Calculated properties

## clean TiN(100), bis(ethylbenzene)molybdenum adsorbed on a full inhibitor layer of butylphosphonic acid (bound by BuPO3H2 → PC4H10O3* + ½ H2; 5.6 per nm²), less one molecule per cell,, 1.78 nm² cell, gas at 10 Pa
transition-state theory on rev-vdW-DF2//r2SCAN+rVV10 results
remark: not checked against measurements; its electronic state is in doubt; with estimated vibrations
log10 θ_mol,eq (fractional, non-reactive) at 250 °C: -10.7

## amorphous Al2O3 with 7.2 OH/nm², MoO2Cl2 adsorbed on a full inhibitor layer of butyltrihydroxysilane (bound by Si(nBu)(OH)3 + OH* → SiC4H11O3* + H2O; 3.6 per nm²), 1.11 nm² cell, gas at 10 Pa
transition-state theory on r2SCAN+rVV10 results
remark: not checked against measurements; one patch of a glass that a learned potential made; the slab has a lower form; with estimated vibrations
log10 θ_mol,eq (fractional, non-reactive) at 400 °C: -6.9